Within PBE, ZrTiSi2 (Pmn21) is found to have an average DOS within approximately ±0.2 eV of the Fermi level of 0.291 states/eV per atom. Within MACE-MPA-0 (machine-learned potential), Li<sub>4</sub>Ta<sub>3</sub>NbO<sub>12</sub> (#146) is found to have a K<sub>0</sub> of 113 GPa. Within PBEsol, the (10-10) surface of NiAs-type ZrTe (P63/mmc) (9.6 Å film) is found to have a surface energy γ of 0.98 J m-2. TiMoSeTe<sub>3</sub> (#156) was studied in rev-vdW-DF2, where its lattice parameter a equals 3.574 Å. The (010) surface of ScIn2AlN4 (Cm) (5.1 Å film) was studied in r2SCAN, where its VBM depth below vacuum equals 4.94 eV. Si5C3 (Pm) was studied in r2SCAN, where its average DOS within approximately ±0.4 eV of the Fermi level equals 0.119 states/eV per atom. Within optB88-vdW, Mg<sub>2</sub>GeSiN<sub>4</sub> (#7) is found to have an E<sub>form</sub> of -1.16 eV per atom. The (100) surface of TiTaAl4 (P2/m) (18.1 Å film) was studied in PBE, where its average DOS within approximately ±0.2 eV of the Fermi level equals 0.433 states/eV per atom. The (10-10) surface of Sc<sub>2</sub>CO (#166) (3.7 Å film) was studied in r2SCAN, where its work function φ equals 3.26 eV. Within WC, a neutral Hf-on-Nb antisite defect (Hf<sub>Nb</sub>) in Hf<sub>3</sub>NbN<sub>4</sub> (#221) (32-atom cell, from the pure elements) (remark: doubtful: it includes the strain energy of another functional's geometry) is found to have a formation energy of -1.68 eV. The (0 1 0) surface of MnWSi<sub>2</sub> (#38) (7.5 Å film) was studied in PBEsol (remark: doubtful), where its work function φ equals 4.68 eV. A neutral H interstitial in ZrMoN2 (P-6m2) (32-atom cell) was studied in r2SCAN, where its average DOS within approximately ±0.4 eV of the Fermi level equals 0.395 states/eV per atom.